With ωB97X-D3(BJ), we obtain for the gas-phase abstraction reaction between Sb(N(CH3)2)3 and hydrogen atoms producing Sb(CH3NCH2)(N(CH3)2)2 plus H2 a Hirshfeld charge on the Sb in the first product of 0.47 e, a H-H distance (new bond in the second product) of 0.76 Å and a H-H Mayer bond order (new bond in the second product) of 1.00.